First-principles data

At the DFT-r2SCAN level, CoTlLiS2 [#66] shows a formation energy of -0.8 eV/atom.

According to r2SCAN+U, CaGdAlTiO6 [Pc] has a formation energy of -3.6 eV/atom.

According to DFT-PBE, ZnLi2Cl4 [#82] has a formation energy of -1.6 eV/atom.

According to r2SCAN+U+rVV10, V3As2O9 [#100] has a formation energy of -2.0 eV/atom.

At the r2SCAN+rVV10 level, CaKCl3 [#148] shows a formation energy of -2.6 eV/atom. In the lab, CaKCl3 (orthorhombic, Pnma) shows a formation enthalpy of -1244.3 kJ/mol (298 K).

At the r2SCAN+rVV10 level, AgCs2I [#225] shows a formation energy of -0.8 eV/atom.

At the HSEsol level, SnCu2BaSe4 [#40] shows a formation energy of -0.9 eV/atom.

At the DFT-PBEsol level, CrVAs2 [#31] shows a formation energy of -0.4 eV/atom.

At the DFT-r2SCAN level, FeLiGe [#63] (nonmagnetic calculation) shows a formation energy of 0.1 eV/atom.

At the DFT-r2SCAN level, CuPtHf [#189] shows a formation energy of -0.7 eV/atom.

At the DFT-r2SCAN level, CoFeP [#131] shows a formation energy of -0.3 eV/atom.

At the r2SCAN+rVV10 level, FeCoSe2 [#115] shows a formation energy of -0.3 eV/atom.